Calculated properties

With r²SCAN, we obtain for K2CaSn2S4 (C2/m, monoclinic) (biaxial ε∥ = +1.2%, (100) plane) a total energy per atom referenced to zero strain of 0.824 meV/atom and a mean in-plane stress (negative in compression) of 0.358 GPa.
With PET-OMAD-S+D3(BJ) (machine-learned potential), we obtain for AlB2N2P (I-4m2, tetragonal) (+3% strain along [110], no Poisson relaxation) a total energy per atom referenced to zero strain of 9.128 meV/atom and an axial stress under uniaxial loading (tensile positive) of 10.20 GPa.
Calculations on Cu2CdSnSSe3 (Cm, monoclinic) (+1% uniaxial strain parallel to [010]) with r²SCAN yield a total energy per atom referenced to zero strain of 0.516 meV/atom and an axial stress under uniaxial loading (tensile positive) of 0.692 GPa.
Calculations on CdSn2Se2Te (P3m1, trigonal) (biaxial ε∥ = +1.5%, (0001) plane) with r²SCAN yield a total energy per atom referenced to zero strain of 2.895 meV/atom and a mean in-plane stress (negative in compression) of 1.122 GPa.